{"formula": "orthorhombic TiSi2", "sg": "Fddd, orthorhombic", "case": "random distribution of Ta on the Ti sublattice, 11.9 defects per 100 lattice sites, i.e. 36% of the Ti sublattice", "xc": "DFT (PBEsol)", "typical nearest-neighbor distance d(Ta–Ta) [Å]": 3.19, "typical distance d(Ta–Ti) to the closest Ti atom [Å]": 3.19, "typical distance d(Ta–Si) to the closest Si atom [Å]": 2.57, "typical nearest-neighbor distance d(Ti–Ti) [Å]": 3.19, "typical distance d(Ti–Si) to the closest Si atom [Å]": 2.53, "typical nearest-neighbor distance d(Si–Si) [Å]": 2.51}
{"formula": "hexagonal Ru", "sg": "P63/mmc, hexagonal", "case": "random distribution of Ta on the Ru sublattice, N_defects/N_sites = 12.0/100", "xc": "DFT (PBEsol)", "typical nearest-neighbor distance d(Ta–Ta) [Å]": 2.83, "typical distance d(Ta–Ru) to the closest Ru atom [Å]": 2.61, "typical nearest-neighbor distance d(Ru–Ru) [Å]": 2.62}